ordered Hf0.5Ti0.5N (P4/mmm), (110) slab, 6.6 Å film by DFT-PBE (remark: doubtful: it includes the strain energy of another functional's geometry) => surface formation energy 1.23 J/m2
PdAuSn8 (C222), (010) slab, 11.7 Å film by DFT-PBE => surface formation energy 0.33 J/m2
ZB InP, (110) slab, 10.5 Å film by DFT-PBE => surface formation energy 0.60 J/m2; vs lab value: surface energy = 0.86 J/m² ((110) face, fracture surface energy)
CuPt-ordered GaAs0.5Sb0.5, (11-20) slab, 8.3 Å film by DFT-PBEsol => surface formation energy 0.55 J/m2
wurtzite GaAs, (10-10) slab, 3.5 Å film by DFT-PBEsol => surface formation energy 0.51 J/m2; vs lab value: GaAs (F-43m): surface energy = 0.76 J/m² ((110) face, fracture surface energy)
LiRhAl2 (Fm-3m), (110) slab, 12.7 Å film by DFT-PBE (remark: doubtful: it includes the strain energy of another functional's geometry) => surface formation energy 1.28 J/m2
CoNiSi2 (Pmn2_1), (010) slab, 15.4 Å film by PET-OMat-S (machine-learned potential) => surface formation energy 2.35 J/m2
CaB6 (Pm-3m), (110) surface, 14.7 Å film by DFT-r2SCAN => surface formation energy 3.14 J/m2
Ta4NbC5 (C2/m), (100) surface, 9.1 Å film by DFT-r2SCAN (remark: doubtful: it includes the strain energy of another functional's geometry) => surface formation energy 3.42 J/m2
orthorhombic PtSi (Pnma), (010) surface, 7.2 Å film by PET-MAD-S 1.6 (machine-learned potential) => surface formation energy 1.60 J/m2
delta-Ni2Al3 (P-3m1), (0001) surface, 9.8 Å film by MEAM (force field) => surface formation energy 1.17 J/m2
NiPdSi (F-43m), (110) slab, 3.9 Å film by DFT-PBEsol (remark: doubtful: it includes the strain energy of another functional's geometry) => surface formation energy 1.61 J/m2
Ga3N2As (I-4m2), (100) slab, 5.3 Å film by DFT-PBE => surface formation energy 0.87 J/m2
AuAg (R-3m), (11-20) slab, 5.9 Å film by DFT-PBE => surface formation energy 0.91 J/m2
FeSi (P6_3/mmc), (10-10) slab, 7.2 Å film by DFT-PBEsol (remark: doubtful: it includes the strain energy of another functional's geometry) => surface formation energy 1.95 J/m2
α-quartz SiO2, (0001) slab, 7.3 Å film by PET-MAD-S 1.6 (machine-learned potential) => surface formation energy 2.54 J/m2; vs lab value: SiO2 (quartz, P3121): mean surface energy = 0.78 J/m² (powder)